crystal, symmetry, system, theory, remark, isotropic ¹³C hyperfine coupling a [MHz], axial ¹³C hyperfine coupling b (A∥ = a + 2b) [MHz], net spin on the atom (in its Voronoi cell) [electrons], net s spin on the atom (in its PAW sphere) [electrons], net p spin on the atom (in its PAW sphere) [electrons]
4H-SiC, P6_3mc, "defect pair of Al replacing Si and the C self-interstitial, 4H polytype, charge 0, spin 1/2, on the quasi-cubic site of Si, about Cs symmetry, nucleus: C with 1 C at 1.28 Å, 2 Si at 1.80 to 1.98 Å and 1 Al at 2.17 Å, part of the defect and with the most spin, mean of 2 alike", HSE, -, 89.6, 28.7, 0.290, 0.017, 0.143
C, Fd-3m, "Al on C's site, charge +1, spin 1, about C3v symmetry, nucleus: C with 4 C at 1.50 to 1.56 Å, 1.5 Å from the atom with the most spin, mean of 6 alike", HSE, probably depends on the cell's size, -3.65, 1.81, 0.022, -0.001, 0.015